First-principles data

cubic Y2O3 (Ia-3), Fe on Y's site, charge -2, spin 3/2, on the Y site with 6 O at a mean 2.28 Å, about C1 symmetry, nucleus: Y with 6 O at 2.25 to 2.36 Å, 3.2 Å from the atom with the most spin, mean of 2 alike by DD-PBE0 on HSE06 geometries (remark: hardly checked against measurements for such a metal; the isotropic part lacks core polarization) -> ⁸⁹Y Fermi contact coupling a_iso 5.88 MHz, A_dip(⁸⁹Y) (A∥ = A_iso + 2A_dip) 0.62 MHz